In3CdGeN5 (P21, monoclinic) / HSE06 / minimum vertical separation between the two lowest conduction bands near the CBM (HSE06) 1.72 eV / HSE06 minimum same-k energy spacing from the lowest conduction band to the next near the conduction band minimum (up to 5 eV) 1.72 eV